First-principles data

With r2SCAN, we obtain for GdPd$_{2}$Ge$_{2}$ in I4/mmm a width of the hyperbolic frequency range of 0.00 eV and a mean imaginary part of the interband dielectric function from 800 to 2500 nm of 26.

Calculations on K$_{2}$LiAl$_{3}$F$_{12}$ in R-3m with r2SCAN shifted to the HSE06 gap yield a RI (long-wavelength limit) of 1.36, an optical permittivity ε$_{opt}$ of 1.84, a RI at 589 nm of 1.36, an optical anisotropy Δn in the long-wavelength limit of 0.004, a birefringence (λ = 589 nm) of 0.005 and an Abbe number of 130.

Calculations on Pt$_{12}$Ga$_{3}$Ge in P4/mmm with r2SCAN yield a Re(ε) at 633 nm of 17 and an absorptive part ε$_{2}$ of the complex permittivity for 633 nm light of 45.

With r2SCAN, we obtain for NdAl2Ge2 in P-3m1, trigonal an unscreened Drude plasma energy of 4.57 eV, a smallest eigenvalue of the unscreened plasma frequency tensor of 1.97 eV, a lowest plasmon energy of 14.91 eV, an interband absorption onset energy of 0.45 eV, a solar absorptance of an opaque sample of 49 % and a daylight transmittance of a 10 nm film of 27 %.